{"formula": "TiTa2B2", "sg": "#127", "case": "(201) facet", "xc": "DFT (r2SCAN)", "remark": "on (201), C next to Ta and Ti, H to B, Ta and Ti", "ΔE‡_diss(CH4*, r²SCAN) [eV]": 0.56, "ΔE‡_diss from CH4(g) (r²SCAN) [eV]": 0.379, "CH4 dissociated-state energy with the fragments next to each other (r2SCAN meta-GGA) [eV]": -1.51, "energy of the CH4 dissociation transition state with the r2SCAN functional [eV]": 0.38}
{"formula": "Nb4O5", "sg": "P42/nmc", "case": "(201) surface", "xc": "DFT (r2SCAN)", "remark": "on (201), next to Nb", "ΔE‡_diss(CH4*, r²SCAN) [eV]": 0.33, "ΔE‡_diss from CH4(g) (r²SCAN) [eV]": 0.189, "CH4 dissociated-state energy with the fragments next to each other (r2SCAN meta-GGA) [eV]": -0.62, "energy of the CH4 dissociation transition state with the r2SCAN functional [eV]": 0.19}
{"formula": "CrB-type HfAl", "sg": "Cmcm", "case": "(001) surface", "xc": "DFT (r2SCAN)", "remark": "on (001), next to Hf", "ΔE‡_diss(CH4*, r²SCAN) [eV]": 0.72, "ΔE‡_diss from CH4(g) (r²SCAN) [eV]": 0.58, "CH4 dissociated-state energy with the fragments next to each other (r2SCAN meta-GGA) [eV]": -0.47, "energy of the CH4 dissociation transition state with the r2SCAN functional [eV]": 0.58}
{"formula": "Er2GaS", "sg": "#63", "case": "(010) facet", "xc": "DFT (r2SCAN)", "remark": "on (010), next to Er", "ΔE‡_diss(CH4*, r²SCAN) [eV]": 2.04, "ΔE‡_diss from CH4(g) (r²SCAN) [eV]": 1.883, "CH4 dissociated-state energy with the fragments next to each other (r2SCAN meta-GGA) [eV]": 0.77, "energy of the CH4 dissociation transition state with the r2SCAN functional [eV]": 1.88}
{"formula": "CsCl-type TiCo", "case": "(110) facet", "xc": "DFT (r2SCAN)", "remark": "on (110), C next to Ti, H to Co and Ti", "ΔE‡_diss(CH4*, r²SCAN) [eV]": 0.69, "ΔE‡_diss from CH4(g) (r²SCAN) [eV]": 0.554, "energy of the CH4 dissociation transition state with the r2SCAN functional [eV]": 0.55}
{"formula": "MgHf3N4", "sg": "#139", "case": "(100) facet", "xc": "DFT (r2SCAN)", "remark": "on (100), C next to Hf, H to Hf and N", "ΔE‡_diss(CH4*, r²SCAN) [eV]": 1.20, "ΔE‡_diss from CH4(g) (r²SCAN) [eV]": 1.078, "energy of the CH4 dissociation transition state with the r2SCAN functional [eV]": 1.08}
{"formula": "CdGa4Sb4Se", "sg": "#160", "case": "(11-20) facet", "xc": "DFT (r2SCAN)", "remark": "on (11−20), C next to Ga, H to Ga and Sb", "ΔE‡_diss(CH4*, r²SCAN) [eV]": 1.93, "ΔE‡_diss from CH4(g) (r²SCAN) [eV]": 1.833, "CH4 dissociated-state energy with the fragments next to each other (r2SCAN meta-GGA) [eV]": 0.81, "energy of the CH4 dissociation transition state with the r2SCAN functional [eV]": 1.83}
{"formula": "Mn3Ni5", "sg": "#65", "case": "(221) facet", "xc": "DFT (r2SCAN)", "remark": "on (221), C next to Mn, H to Mn and Ni", "ΔE‡_diss(CH4*, r²SCAN) [eV]": 1.03, "ΔE‡_diss from CH4(g) (r²SCAN) [eV]": 0.958, "energy of the CH4 dissociation transition state with the r2SCAN functional [eV]": 0.96}
{"formula": "Ba6Ga7O16", "sg": "#220", "case": "(100) facet", "xc": "DFT (r2SCAN)", "remark": "on the BaO2 side of (100), C next to Ba, H to Ba and O", "ΔE‡_diss(CH4*, r²SCAN) [eV]": 0.92, "ΔE‡_diss from CH4(g) (r²SCAN) [eV]": 0.698, "energy of the CH4 dissociation transition state with the r2SCAN functional [eV]": 0.70}
{"formula": "ZnAlAsSe", "sg": "#160", "case": "(11-20) facet", "xc": "DFT (r2SCAN)", "remark": "on (11−20), C next to Al, H to As", "ΔE‡_diss(CH4*, r²SCAN) [eV]": 1.46, "ΔE‡_diss from CH4(g) (r²SCAN) [eV]": 1.365, "CH4 dissociated-state energy with the fragments next to each other (r2SCAN meta-GGA) [eV]": -0.09, "energy of the CH4 dissociation transition state with the r2SCAN functional [eV]": 1.37}
{"formula": "Ti3Ga4", "sg": "I4/mmm", "case": "(112) surface", "xc": "DFT (r2SCAN)", "remark": "on (112), next to Ti", "ΔE‡_diss(CH4*, r²SCAN) [eV]": 0.85, "ΔE‡_diss from CH4(g) (r²SCAN) [eV]": 0.641, "CH4 dissociated-state energy with the fragments next to each other (r2SCAN meta-GGA) [eV]": -0.73, "energy of the CH4 dissociation transition state with the r2SCAN functional [eV]": 0.64}
{"formula": "Hf5Sn3", "sg": "#193", "case": "(0001) facet", "xc": "DFT (r2SCAN)", "remark": "on (0001), next to Hf", "ΔE‡_diss(CH4*, r²SCAN) [eV]": 0.45, "ΔE‡_diss from CH4(g) (r²SCAN) [eV]": 0.144, "CH4 dissociated-state energy with the fragments next to each other (r2SCAN meta-GGA) [eV]": -1.19, "energy of the CH4 dissociation transition state with the r2SCAN functional [eV]": 0.14}
{"formula": "Nb3Mo3Al2", "sg": "#155", "case": "(10-11) facet", "xc": "DFT (r2SCAN)", "remark": "on (10−11), next to Nb", "ΔE‡_diss(CH4*, r²SCAN) [eV]": 0.51, "ΔE‡_diss from CH4(g) (r²SCAN) [eV]": 0.224, "energy of the CH4 dissociation transition state with the r2SCAN functional [eV]": 0.22}
{"formula": "Y12Ni6Te", "sg": "#204", "case": "(110) facet", "xc": "DFT (r2SCAN)", "remark": "on (110), C next to Y, H to Ni and Y", "ΔE‡_diss(CH4*, r²SCAN) [eV]": 0.76, "ΔE‡_diss from CH4(g) (r²SCAN) [eV]": 0.568, "CH4 dissociated-state energy with the fragments next to each other (r2SCAN meta-GGA) [eV]": -1.33, "energy of the CH4 dissociation transition state with the r2SCAN functional [eV]": 0.57}
{"formula": "Zr5Sn3Si", "sg": "#193", "case": "(10-10) facet", "xc": "DFT (r2SCAN)", "remark": "on (10−10), next to Zr", "ΔE‡_diss(CH4*, r²SCAN) [eV]": 0.43, "ΔE‡_diss from CH4(g) (r²SCAN) [eV]": 0.327, "CH4 dissociated-state energy with the fragments next to each other (r2SCAN meta-GGA) [eV]": -0.45, "energy of the CH4 dissociation transition state with the r2SCAN functional [eV]": 0.33}
{"formula": "TbSe2", "sg": "#129", "case": "(001) facet", "xc": "DFT (r2SCAN)", "remark": "on (001), C next to Tb, H to Se", "ΔE‡_diss(CH4*, r²SCAN) [eV]": 2.64, "ΔE‡_diss from CH4(g) (r²SCAN) [eV]": 2.565, "CH4 dissociated-state energy with the fragments next to each other (r2SCAN meta-GGA) [eV]": 2.42, "energy of the CH4 dissociation transition state with the r2SCAN functional [eV]": 2.57}